Crystal & Symmetry & Theory & Bulk elastic modulus [GPa] \\
\hline
Hf-Zr-Cu-Au compound Hf2Zr2CuAu & #123 & r²SCAN & 128 \\
BiAs (bismuth arsenide) & #62 & r²SCAN & 26 \\